First-principles data

compound; symmetry; case; theory; result
BaSrGaNbO6; F-43m, cubic; 1/1 superlattice; SevenNet-0 (machine-learned potential); bulk modulus 148 GPa
Rb2Al2AsP; P2/c, monoclinic; 2/2 superlattice; HSE; mean electron effective mass 0.41 electron masses
Eu2Li2Te2HF; P21/m; 2 + 2 superlattice; GGA-PBEsol; formation energy -1.66 eV per atom
PdPtB; P2/m, monoclinic; 2/2 superlattice; GGA-PBEsol; elastic Debye temperature 273.8 K